* a-InGaZnO$_4$, Ga atom (bonded to 4 O; 3.63 Å from the defect) at interstitial H (charge -1; as H on metal; nearest metals In at 1.7 Å, Ga at 1.9 Å, Ga at 2.9 Å, In at 3.4 Å and In at 3.5 Å): LAK on r2SCAN geometries (remark: such values missed their lab check; a learned potential made the glass; usually not the lowest form at this charge) quadrupole coupling C_Q of ⁷¹Ga 16.1 MHz
* BCl$_3$ on the fully Si–Cl terminated Si(111) surface, molecular adsorption, coverage 0.87 nm⁻²: HSE06-D3//r2SCAN+rVV10 (remark: not checked against measurements) adsorption energy (negative if bound) -0.32 eV
* corundum V$_2$O$_3$: rev-vdW-DF2 (remark: not checked against measurements; open d shells are described poorly without a U) harmonic enthalpy of formation at 298 K (from solid V and O2 gas at 1 bar) -2.430 eV/atom
* o-HfO$_2$ (space group No. 29), W substituting for Hf, lowest formation energy configuration for each q: DD-r2SCAN (remark: the supercell may bias an open shell's anisotropy; not checked against measurements) slope of the formation energy with tensile biaxial strain in the (001) plane (charge 0) 48 meV/%, slope of the formation energy with tensile strain under uniaxial stress along [100] (charge 0) 22 meV/%